compound, system, theory, remark, aluminum–chlorine bond length [Å], shortest adsorbate–surface Al–Co distance [Å], maximum Al–Co bond distance to the substrate [Å], height above the topmost non-hydrogen atom of the adsorbate-free surface [Å]
adsorbate-free Co(0001), "Al atom (in AlCl; bonded to Cl, and to 3 Co of the surface) of reacted AlCl3 (split into AlCl (on Co) and 2 × Cl (on Co)), coverage 1.19 per nm²", r²SCAN+rVV10, other products may be lower, 2.08, 2.36, 2.49, 1.9